PBEsol+DMFT predicts that monoclinic CuMnBiSe3 (space group P21/m, No. 11) (remark: not the ground state) has a max. long-lived d moment (PM state) of 4.758 Bohr magnetons and a largest instantaneous d-shell moment m_inst of 4.785 Bohr magnetons. HISS predicts that the tetragonal Ca3CuN2O(110) surface (space group P4/mmm, No. 123) (12.3 Å slab) has a density of states within about 0.2 eV of the Fermi energy of 0.317 states/eV per atom. BEEF-vdW gives an Au-on-Rh substitution (site 1 of 3) in monoclinic Sc2Ir3Rh3B4 (space group P2/m, No. 10) (1 out of 6) (remark: doubtful: it includes the strain energy of another functional's geometry) an energy of substitution of 1.92 eV. rev-vdW-DF2 gives the (001) surface of Li2O (space group Pnma) (14.6 Å film) an ionisation energy of 4.14 eV. HSE06 predicts that a Nb-on-Ta substitution in orthorhombic TiTa2B4 (space group Immm, No. 71) (1 out of 10) has a density of states within about 0.4 eV of the Fermi energy of 0.154 states/eV per atom. HSE12 gives a Ti-on-Pd substitution in cubic PdSe2 (1 out of 8) a density of states within about 0.4 eV of the Fermi energy of 0.432 states/eV per atom. r2SCAN gives monoclinic CsTlCu2Ti2Se6 (space group Pm, No. 6) a median energy of optical transitions of 2.909 eV and a mixing enthalpy with respect to P21/m TlCuTiSe3 and P21/m CsCuTiSe3 of 8.037 meV per atom. TPSS predicts that orthorhombic ordered Mg0.5Cd0.5S (space group Pna21, No. 33) (remark: doubtful: it includes the strain energy of another functional's geometry) has a heat of formation of -1.06 eV per atom. PBEsol predicts that a neutral Sr vacancy (next to 3 Ag and 2 Pd) in Sr7Pd2Ag2 (space group Imm2) (33-atom cell, from the pure elements) (remark: doubtful: a label or description may not fit the structure that was computed) has a defect formation energy of 1.28 eV. HISS gives the (110) surface of K3BAs2 (space group C2/c) (19.0 Å film) a calculated Eg of 1.99 eV. r2SCAN predicts that the (11-20) surface of CsSrBiBr6 (space group P312) (7.6 Å film) has a conduction band minimum below the vacuum level of 2.72 eV. r²SCAN+D3(BJ)-ATM predicts that a neutral O interstitial in Ca4MgAg3 (space group P4/mmm) (32-atom cell) has a density of states within about 0.4 eV of the Fermi energy of 0.656 states/eV per atom. PBEsol predicts that Li2Ba2PSb (space group P-6m2) has a calculated Eg of 0.65 eV. PBEsol predicts that the neutral W vacancy (next to 2 Mo, 4 Ta and 2 W) in monoclinic Ta2W3Mo2 (space group C2/m, No. 12) (28-atom supercell) has a density of states within about 0.4 eV of the Fermi energy of 0.596 states/eV per atom. HSEsol gives the cubic SrIrSi(001) surface (space group P213, No. 198) (6.4 Å slab) (remark: doubtful: it includes the strain energy of another functional's geometry) a surface energy σ of 1.24 J m-2. HSE12s gives a Ni-on-Ga substitution in Cr2GaC MAX phase (space group P63/mmc, No. 194) (1 out of 8) a density of states within about 0.4 eV of the Fermi energy of 0.309 states/eV per atom. r²SCAN+D3(BJ)-ATM predicts that orthorhombic In4GeSb2S (space group Fmm2, No. 42) has a mean atomic volume of 31.1 Å^3/atom. SevenNet-l3i5 (machine-learned potential) gives an In-on-Tl substitution in orthorhombic TlPO4 (space group Cmcm, No. 63) (1 out of 6) an energy of substitution of -2.47 eV. HSE06 gives the neutral vanadium vacancy (site 2 of 2) in orthorhombic V2FeGa (space group Ama2, No. 40) (32-atom supercell, referenced to the pure elements) (remark: doubtful: it includes the strain energy of another functional's geometry) a defect formation energy of 3.03 eV. LDA gives the (100) surface of Pd5Se (space group C2/m) (11.5 Å film) a calculated Eg of 0.00 eV. PBEsol gives a Ge-on-Zn substitution in pyrite-type ZnO2 (1 out of 8) an energy of substitution of 1.59 eV. HSE06 predicts that a 2D sheet of monoclinic CrGaSe3 (space group P21/m, No. 11) (2 ML) has a conduction band minimum below the vacuum level of 4.52 eV. r2SCAN predicts that alpha-CaAlF5 has a calculated Eg of 8.18 eV. vdW-DF-cx gives orthorhombic FeCoSi (space group Pnma, No. 62) a calculated Eg of 0.00 eV. LDA gives an As-on-Te substitution (site 3 of 5) in triclinic IrTe2 (1 out of 30) a density of states within about 0.4 eV of the Fermi energy of 0.457 states/eV per atom. BLYP predicts that the neutral vanadium vacancy (site 1 of 2) in monoclinic Ta2WV3C6 (space group C2/m, No. 12) (24-atom supercell, referenced to the pure elements) (remark: doubtful: it includes the strain energy of another functional's geometry) has a defect formation energy of 3.30 eV. PBEsol predicts that tetragonal NiCu2Zn3 (space group P4/mmm, No. 123) (remark: without LO-TO splitting) has a highest Γ-point phonon frequency of 248 cm^-1. HSE06 gives a Ni-on-Pt substitution in tetragonal RuPtAl2 (space group P4/mmm, No. 123) (1 out of 8) an energy of substitution of 1.04 eV. HSE06 predicts that the neutral Cd self-interstitial in orthorhombic Ra2CdBi2 (space group Ibam, No. 72) (30-atom supercell) has a calculated E_LUMO − E_HOMO of 0.000 eV. HSE06 predicts that the (10-10) surface of Zr3IrGa5 (space group P-62m) (11.5 Å film) has a density of states within about 0.2 eV of the Fermi energy of 0.180 states/eV per atom. r2SCAN gives a Te-on-P substitution in orthorhombic CrCoP (space group Pnma, No. 62) (1 out of 8) a density of states within about 0.4 eV of the Fermi energy of 0.821 states/eV per atom, a spin polarisation in the vicinity of the Fermi level of 28.74 %, a total spin moment per cell of 22.09 Bohr magnetons and a largest atomic spin magnetic moment of 2.668 Bohr magnetons. HSE06 gives the tetragonal TaNiAl2(110) surface (space group P4/mmm, No. 123) (6.0 Å slab) a calculated Eg of 0.00 eV.